Calculated properties

Crystal  Case  Theory  Remark  Adsorption energy (negative if bound) [eV]
HBr on Si(100)-(2×1) where every dimer carries one OH on one atom and one H on the other, the OH always on the same side of the row  adsorbed as the whole molecule, 0.85 per square nanometre  ωB97M-V//r2SCAN+rVV10  not checked against measurements; at best metastable, as a reacted form is lower in r2SCAN+rVV10  -0.38